| compound | space group | theory | remark | result |
|---|---|---|---|---|
| tetragonal Rb4IrO4 | I4/m, no. 87 | MACE-MPA-0 (machine-learned potential) | not the ground state | elastic constant C44 5.40 GPa; Poisson's ratio (Hill average) 0.343; longitudinal speed of sound in a polycrystal 2.787 km/s; transverse speed of sound in a polycrystal 1.363 km/s; elastic Debye temperature 162.8 K |
| tetragonal Zn2SeTe | I-42m, no. 121 | PET-OMAD-S (machine-learned potential) | - | elastic constant C44 34.30 GPa; highest zone-centre vibration of the computed cell 219.9 cm⁻¹; Poisson's ratio (Hill average) 0.300; longitudinal speed of sound in a polycrystal 3.956 km/s; transverse speed of sound in a polycrystal 2.114 km/s; elastic Debye temperature 240.2 K |
| tetragonal CuIn2PSe2 | I-4m2, no. 119 | SevenNet-0 (machine-learned potential) | - | elastic constant C44 25.02 GPa; Poisson's ratio (Hill average) 0.325; longitudinal speed of sound in a polycrystal 3.951 km/s; transverse speed of sound in a polycrystal 2.011 km/s; elastic Debye temperature 227.4 K |
| rhombohedral Rh3Co4 | R3m, no. 160 | MACE-MPA-0 (machine-learned potential) | - | elastic constant C44 94.87 GPa; Poisson's ratio (Hill average) 0.285; longitudinal speed of sound in a polycrystal 6.022 km/s; transverse speed of sound in a polycrystal 3.304 km/s; elastic Debye temperature 470.3 K |